DFT (PBE) predicts that monoclinic Al3Bi2GaSb2 (C2) has a formation energy referenced to the I-42d phases of Ga2SbBi and Al2SbBi of 3.098 meV/atom.